DFT results

Task: estimate the LAK on r²SCAN geometries result for an In atom (bonded to 6 O at 2.07 to 2.33 Å) in In-Ga-Zn oxide (amorphous, 1:1:2 metal atomic ratio) (defect-free, quenched sample 4) (remark: such values missed their lab check, which had only other elements; a learned potential made the glass).
Answer: C_Q(¹¹⁵In) 196 MHz

Task: estimate the r²SCAN on r²SCAN+rVV10 geometries result for a free-standing (101) slab of nonpolar orthorhombic (Pbcn) ZrO₂ with 8 cation layers (indexed on a 5.0 × 5.6 × 5.2 Å cell, with 3 H2O taken up on each face per 41 Å² cell) (remark: not checked against measurements).
Answer: energy of the uncleaved crystal above the bulk monoclinic phase (space group P21/c) 125.9 meV per cation

Q: What does ωB97M-V//ωB97X-D3(BJ) give for the gas-phase dissociation In(CH2tBu)Cl2⁻ → In(CH2tBu)Cl⁻ + Cl (remark: not checked against measurements)?
A: The dissociation energy at 0 K is 3.47 eV.

Task: estimate the binary-encounter-Bethe (BEB) theory on Hartree-Fock orbitals with an ωB97M-V threshold result for gaseous C7F8 (name: octafluorotoluene) (remark: not checked against measurements).
Answer: kiz (Maxwellian, Te = 2 eV) 1.4e-16 m³/s, kiz (Maxwellian, Te = 3 eV) 1.2e-15 m³/s, kiz (Maxwellian, Te = 5 eV) 9.7e-15 m³/s and kiz (Maxwellian, Te = 10 eV) 6.7e-14 m³/s

Task: estimate the hybrid DFT (HSE06) result for a Ga atom (bonded to 4 O at 1.79 to 1.95 Å; 2.2 Å from the defect's centre; 0.4 Å into the amorphous InGa3Zn2O8 from the interface) at an O vacancy with added 2 H (charge +4; 1.1 Å into the amorphous Al2O3 from the interface) in a stack of amorphous Al2O3 on amorphous InGa3Zn2O8 (remark: one small model of the interface; includes a wider rearrangement of the stack; atoms move off their sites; the passivant doesn't stay bonded at the defect).
Answer: ground-state intrinsic atomic orbital charge q_IAO of Ga 1.12 e

Task: estimate the DFT (LDA) result for GaN in the B4 (wurtzite) structure ((0001) film at 0% biaxial strain, single domain) (remark: not checked against measurements).
Answer: out-of-plane d33,f of a substrate-clamped film 1.98 pm/V

Q: What does DFT (r2SCAN) give for an O atom (bonded to 1 In, 2 Ga and 1 Zn; 3.49 Å from the defect) at interstitial H (charge +1; as a hydroxyl; nearest metals Ga at 2.5 Å, In at 2.7 Å, Ga at 2.8 Å, In at 3.1 Å and Ga at 3.2 Å) in In-Ga-Zn oxide (amorphous, 1:4:1 metal atomic ratio) (remark: not checked against measurements; a learned potential made the glass; without the cell's charged background, about 0.2 eV higher per unit of positive charge; with the core hole its sign may differ)?
A: The O 1s XPS binding energy shift (initial-state approximation) referenced to the mean of all O sites in the defect-free film is 0.63 eV and the ΔEB(O 1s, initial state) with respect to the same site in the defect-free cell is 0.11 eV.

Task: estimate the HSE06 on r²SCAN+rVV10 geometries result for wurtzite GaN doped with 33.3% In on the cation sites ((0001) film at -3% biaxial strain, one quasi-random Ga32In16N48 cell, lowest unconstrained path found for polarization reversal in 48 formula units) (remark: not checked against measurements).
Answer: polarisation switching barrier 107.3 meV per formula unit